Task: estimate the r2SCAN-L result for MgPdNiIn (space group F-43m, no. 216).
Answer: mean density of states in a window of roughly ±0.2 eV centred on E_F 0.500 states/eV per atom and average Fermi velocity 7.077 10⁵ m/s

Q: What does LDA give for AuSn2Te3 (space group Immm, no. 71)?
A: The mean density of states in a window of roughly ±0.2 eV centred on E_F is 0.423 states/eV per atom.

Q: What does HSE12s give for Ti2InSi (space group P4/mmm, no. 123)?
A: The mean density of states in a window of roughly ±0.2 eV centred on E_F is 0.301 states/eV per atom and the average Fermi velocity is 6.046 10⁵ m/s.

Task: estimate the LDA result for PuIn2 (space group Fd-3m, no. 227).
Answer: mean density of states in a window of roughly ±0.2 eV centred on E_F 2.512 states/eV per atom, spin polarization ratio near the Fermi energy 84.54 % and largest atomic spin magnetic moment 5.363 Bohr magnetons

Task: estimate the BEEF-vdW result for Ti2Ni4ZnAl (space group P-3m1, no. 164) (uniaxial strain ∥ [1-100]: -3.6%, transverse dimensions constant).
Answer: mean density of states in a window of roughly ±0.2 eV centred on E_F 0.800 states/eV per atom, strain energy 14.01 meV per atom and stress along the uniaxial loading direction (positive for tension) -9.223 GPa

Task: estimate the PBEsol+SOC result for rock-salt CoO (-1.6% (110) biaxial strain) (remark: not the ground state).
Answer: mean density of states in a window of roughly ±0.2 eV centred on E_F 1.873 states/eV per atom, largest atomic spin magnetic moment 2.375 Bohr magnetons and maximum absolute m_orb over all atomic sites 0.191 Bohr magnetons
As measured, unstrained CoO (Fm-3m) has an ordered moment of 3.8 μB (for Co, bulk).

Q: What does TASK give for Pb2CrWO6 (space group Fm-3m)?
A: The mean density of states in a window of roughly ±0.2 eV centred on E_F is 0.292 states/eV per atom, the spin polarization ratio near the Fermi energy is -55.53 % and the largest atomic spin magnetic moment is 2.858 Bohr magnetons.

Task: estimate the PBEsol result for Ca2FeCuO4 (space group Cmmm, no. 65).
Answer: mean density of states in a window of roughly ±0.2 eV centred on E_F 0.255 states/eV per atom, spin polarization ratio near the Fermi energy -24.89 % and largest atomic spin magnetic moment 2.628 Bohr magnetons